Ga1 Sn3 Sr4 [Pmm2, #25] by r²SCAN -> average Bader volume of Sr 22.8 Å³, average Bader volume of Ga 40.7 Å³, average Bader volume of Sn 46.8 Å³
Ag2 Au1 Zn1 [P4/mmm, #123] by r²SCAN -> average Bader volume of Ag 16.5 Å³, average Bader volume of Au 20.3 Å³, average Bader volume of Zn 12.9 Å³
La1 Pd2 Sb1 [R$\bar{3}$m, #166] by r²SCAN -> average Bader volume of La 22.0 Å³, average Bader volume of Pd 21.1 Å³, average Bader volume of Sb 25.6 Å³
Ag2 Au1 Br8 Pb1 [P2/m, #10] by r2SCAN+rVV10 -> average Bader volume of Ag 19.4 Å³, average Bader volume of Pb 25.7 Å³, average Bader volume of Au 19.6 Å³, average Bader volume of Br 34.7 Å³
Cu2 Pd1 Sc3 [P$\bar{3}$m1, #164] by r²SCAN -> average Bader volume of Sc 11.3 Å³, average Bader volume of Pd 26.4 Å³, average Bader volume of Cu 21.6 Å³
Au3 Ca4 Ge1 [Pmm2, #25] by r²SCAN -> average Bader volume of Ca 14.7 Å³, average Bader volume of Au 35.6 Å³, average Bader volume of Ge 34.8 Å³
diarsenic triselenide [Pnma, #62] by r2SCAN+rVV10 -> average Bader volume of As 19.9 Å³, average Bader volume of Se 28.3 Å³
Cs4 Ge1 Pb1 Zn2 [Amm2, #38] by r²SCAN -> average Bader volume of Cs 43.3 Å³, average Bader volume of Zn 30.9 Å³, average Bader volume of Pb 55.7 Å³, average Bader volume of Ge 44.6 Å³
Mn1 Ta5 [C2/m, #12] by r²SCAN -> average Bader volume of Ta 17.2 Å³, average Bader volume of Mn 14.8 Å³
Co1 Pr1 Sb2 [P4/nmm, #129] by r²SCAN -> average Bader volume of Pr 21.2 Å³, average Bader volume of Co 14.6 Å³, average Bader volume of Sb 30.2 Å³
Cs3NbF8 [P63mc] by r²SCAN -> average Bader volume of Cs 34.9 Å³, average Bader volume of Nb 8.5 Å³, average Bader volume of F 15.9 Å³
Ba1 In2 Mg2 [P4/mmm, #123] by r²SCAN -> average Bader volume of Ba 30.7 Å³, average Bader volume of Mg 12.3 Å³, average Bader volume of In 48.0 Å³
Zr4NiIr [I422] by r²SCAN -> average Bader volume of Zr 17.9 Å³, average Bader volume of Ni 18.2 Å³, average Bader volume of Ir 25.4 Å³
HfZr3CN3 [Pm-3m] by r²SCAN -> average Bader volume of Hf 11.6 Å³, average Bader volume of Zr 11.3 Å³, average Bader volume of C 14.0 Å³, average Bader volume of N 12.7 Å³
Au2 Sc1 Sn1 [Fm$\bar{3}$m, #225] by r²SCAN -> average Bader volume of Sc 11.1 Å³, average Bader volume of Au 23.9 Å³, average Bader volume of Sn 19.6 Å³
Ti6MoPd [I4/mmm] by r²SCAN -> average Bader volume of Ti 14.4 Å³, average Bader volume of Mo 22.4 Å³, average Bader volume of Pd 22.5 Å³